DFT results

ZrTi3VN5 (I4mm); DFT-r2SCAN; magnetization M 0.2 Bohr magnetons per atom